Crystal & Symmetry & Case & observed & Method & Remark & Result \\
\hline
Fe1 La2 Ni1 Si2 & P4/nmm, No. 129 & - & - & r²SCAN & - & theoretical density 6.08 g cm⁻³; E$_{hull}$ (compound itself excluded from the hull) 59 meV atom⁻¹; cohesive energy E$_{c}$ 5.02 eV atom⁻¹; total DOS at the Fermi energy 0.81 per eV per atom \\
VPo2 & C2/m & - & - & r2SCAN+rVV10 & - & magnetic moment 0.00 μB per atom \\
Mn4Si7 & P-4c2 & no spin & Mn4Si7 (tetragonal, P-4c2): formation enthalpy = -73.7 kcal/mol (298 K) & r²SCAN & - & heat of formation -0.02 eV atom⁻¹ \\
hcp Ru & P63/mmc & (0001) surface & - & PET-MAD, on structures that it relaxed and DFT didn't & on (0001) & dissociation barrier of adsorbed H$_{2}$ (MLIP, on MLIP-relaxed structures) 0.02 eV; MLIP transition-state energy for H$_{2}$ dissociation on MLIP-relaxed structures -0.22 eV; dissociative adsorption energy of H$_{2}$ with fragments on neighboring sites, relaxed and evaluated with a machine-learned potential -0.93 eV \\
Ag2 Hf1 Ir1 O5 & P2$_{1}$/c, No. 14 & - & - & r²SCAN & the magnetic order is undecided & magnetic moment 0.20 μB per atom \\
CsLaFe12O20 & F23 & - & - & r2SCAN+U & - & heat of formation -1.72 eV atom⁻¹ \\
Cu3 Na1 O4 & Pm$\bar{3}$n, No. 223 & - & - & r2SCAN+U & - & atomic volume 10.0 Å³ per atom \\
Ag1 Fe2 Pd1 & P4/nmm, No. 129 & - & - & r²SCAN & - & atomic volume 14.1 Å³ per atom \\